DFT results

CuAl2-type In2Ag by r2SCAN (remark: doubtful: the k-mesh, or the interpolation on it, may be too coarse) → cell parameter a 6.853 Å, c 5.735 Å; vs measured: a = 6.883, c = 5.615 Å (CuAl2 type)